DFT results

According to DFT-PBEsol, the (110) surface of Heusler MgPd₂Sb (film 4.6 angstroms in thickness) has a work function of 4.2 eV.
At the DFT-HSE06 level, the (010) surface of Sn6S2SeTe3 (C2/m) (6.4 Å film) (remark: doubtful) shows a work function of 4.3 eV.
According to DFT (LDA), the (100) surface of WCrB (Pnma) (film 8.8 angstroms in thickness) has a work function of 5.1 eV.
According to r²SCAN+rVV10, the (110) surface of Ir₂CoGe₄ (C2/m) (film 9.8 angstroms in thickness) has a work function of 4.8 eV.
According to DFT-HSE06, the (0001) surface of TaRu₃ (P6₃/mmc) (film 4.3 angstroms in thickness) has a work function of 4.5 eV.
At the HSE12 level, the (010) surface of CrIr5 (Cmmm) (5.7 Å film) shows a work function of 5.4 eV.
According to DFT-HSE06, a (001) film of TiTaSn (about 7 Å thick, with Al for the outermost Sn) has a work function of 4.7 eV.
At the rev-vdW-DF2 level, the (110) surface of MgTaPt2 (P4/mmm) (12.1 Å film) shows a work function of 4.7 eV.
According to DFT (LDA), the (110) surface of Ti₄Nb₄Ir (I4/mmm) (film 13.6 angstroms in thickness) has a work function of 4.4 eV.
At the r²SCAN+D3(BJ) level, an atomically thin sheet of Hf₂TaS₃Se₃ (R3) (1 monolayer) (remark: doubtful) shows a work function of 5.0 eV.
At the DFT-PBEsol level, the (010) surface of Ti₂Nb₃N₅ (C2/m) (film 8.6 angstroms in thickness) shows a work function of 3.0 eV.
According to DFT-HSE06, the (11-20) surface of HfTa₂NbC₄ (R3m) (film 6.3 angstroms in thickness) has a work function of 3.9 eV.
At the DFT (LDA) level, a slab cut parallel to the (100) plane of PdAu (~9 Å thick ({0001} of the parent hexagonal lattice)) shows a work function of 5.7 eV.
At the DFT-r2SCAN level, a slab cut parallel to the (0001) plane of Mn₂Ga₂Sn (thickness t ≈ 15 Å (ordered-cell indices)) (remark: doubtful) shows a work function of 4.8 eV.
According to DFT-PBEsol, the (10-11) surface of Y₄Pd₂Ag (R-3m) (film 4.2 angstroms in thickness) has a work function of 2.6 eV.
According to BEEF-vdW, the (100) surface of RuZn3 (I4/mmm) (9.3 Å film) has a work function of 4.6 eV.